Simulation summary

With r2SCAN+rVV10, we obtain for a free-standing (101) film of 5 cation layers cut from tetragonal (P42/nmc) ZrO2 (indexed on a 3.6 × 3.6 × 5.2 Å cell, with 1 × (O replaced by 2 Cl) on each face per 45 Å² cell) (remark: the same calculation in HSE06 missed its lab check; the k-mesh can miss a band edge) an IP (bulk VBM, average of both sides) of 8.69 eV.
With HSE06 on r2SCAN+rVV10 geometries, we obtain for a free-standing (101) film of 8 cation layers cut from polar orthorhombic (Pca21) Hf0.5Zr0.5O2 (polar axis c, Hf and Zr in alternate planes, with 1 × (O²⁻ added on the positive face and O²⁻ taken off on the negative face) per 37 Å² cell) (remark: not checked against measurements; it may have no barrier to the lower form; only metastable; the k-mesh can miss a band edge) an ionisation energy of the positively polarised face of 7.45 eV, an ionisation energy I of the surface with negative bound charge of 4.79 eV, an Eea (positively polarised face) of 3.97 eV, a χ (P⁻ surface) of 1.30 eV and a calculated bandgap (counting any surface states) of 3.48 eV.
Calculations on a t-HfO2 (001) slab in vacuum (P42/nmc, 6 cation layers) (2 adsorbed HF per face per 25 Å² surface unit cell, indices based on a 3.6 × 3.6 × 5.2 Å unit cell) with HSE06 on r2SCAN+rVV10 geometries (remark: this method missed its lab check; it may have no barrier to the lower form; sensitive to the arrangement of H; only metastable; the k-mesh can miss a band edge) yield an IP (bulk VBM, average of both sides) of 8.68 eV.